We ran HSE06 on the complex formed by a F atom occupying an O lattice site and a Cl atom occupying an O lattice site in corundum (alumina) (charge +1, spin 1/2, about C1 symmetry, nucleus: Al with 5 O at 1.80 to 2.20 Å, with the most spin) (remark: this charge is never the stable one; the isotropic part lacks core polarization) and found that its a<sub>iso</sub>(²⁷Al) is 641 MHz and its b(²⁷Al) = (A<sub>∥</sub> − A<sub>iso</sub>)/2 is 25.9 MHz. When a vanadium atom occupying an Al lattice site in aluminum nitride (AlN) (charge -1, spin 3/2, about C1 symmetry, nucleus: Al with 4 N at 1.85 to 1.91 Å, 3.03 Å from the atom with the most spin, mean of 2 alike) is calculated with PBEsol on HSE06 geometries (remark: the isotropic part lacks core polarization), the a<sub>iso</sub>(²⁷Al) is 6.43 MHz and the b(²⁷Al) = (A<sub>∥</sub> − A<sub>iso</sub>)/2 is 0.58 MHz. When the complex formed by a Si atom occupying a Hf lattice site and an Al atom occupying a Hf lattice site in ordered Hf<sub>0.5</sub>Zr<sub>0.5</sub>O<sub>2</sub> (space group Pc, #7) (polar orthorhombic phase, Hf and Zr in alternate (001) planes, charge 0, spin 1/2, about C1 symmetry, nucleus: Al with 6 O at 1.83 to 2.08 Å, part of the defect, 1.83 Å from the atom with the most spin) is calculated with HSE06 (remark: a lower, rearranged state exists; the isotropic part lacks core polarization), the a<sub>iso</sub>(²⁷Al) is -29.9 MHz and the b(²⁷Al) = (A<sub>∥</sub> − A<sub>iso</sub>)/2 is 1.41 MHz.